Calculations on AgAlCo [I4mm, #107] with MACE-MPA-0 (machine-learned potential) yield a volume per atom of 14.1 Å³/atom. Calculations on NbO$_{10}$Ta$_3$ [Pm, #6] ((001) in-plane biaxial strain of -0.8%) with PET-MAD-S 1.6 (machine-learned potential) yield a volume per atom of 13.7 Å³/atom. Calculations on Co$_4$HfSi$_4$V [Cmmm, #65] with PBE yield a volume per atom of 13.0 Å³/atom. With PBEsol, we obtain for AgIn [R$\bar{3}$m, #166] ((0001) in-plane biaxial strain of +2%) a volume per atom of 20.5 Å³/atom. Calculations on CoFe$_9$PdPt [Pm, #6] (+1.6% [001] uniaxial strain) with PBEsol yield a volume per atom of 12.0 Å³/atom. Calculations on K$_6$S$_4$Zn [P6$_3$mc, #186] (-0.75% [11$\bar{2}$0] uniaxial strain) with PBE yield a volume per atom of 29.6 Å³/atom. With PBE, we obtain for BePb$_2$SrTi [P4/nmm, #129] a volume per atom of 24.9 Å³/atom. Calculations on Ge$_{11}$Pb [P3m1, #156] with PBEsol yield a volume per atom of 24.1 Å³/atom.